crystal & symmetry & case & method & remark & result \\
\hline
CuIn$_2$AsS$_2$ & #119 & - & DFT-r2SCAN & - & density 5.08 g/cm³; energy above competing phases 34 meV/atom; cohesive energy 3.43 eV/atom \\
Sc$_2$GeTe$_4$ & #12 & - & DFT-r2SCAN & - & density 5.33 g/cm³; energy above competing phases 49 meV/atom; cohesive energy 4.00 eV/atom \\
Sm3NiSi2 & Pnma & (001) surface & DFT-r2SCAN & - & surface energy 1.14 J/m2 \\
SbSeS$_5$ & #1 & - & DFT-HSE06 & - & computed band gap 2.38 eV \\
Cs$_5$ReO$_6$ & #12 & - & rev-vdW-DF2 & - & net moment 0.00 μB/atom \\
Ba$_4$Nb$_2$O$_9$ & #176 & - & DFT-HSE06 & without LO-TO splitting & top optical phonon 809 cm-1 \\
GdVO4 & I41/a & - & DFT-HSE06 & - & computed least direct gap 4.48 eV; computed band gap with spin-orbit coupling 4.45 eV \\
Sr$_2$SnO$_4$ (1 0 0) & #138 & - & DFT-r2SCAN & - & surface energy 1.11 J/m2 \\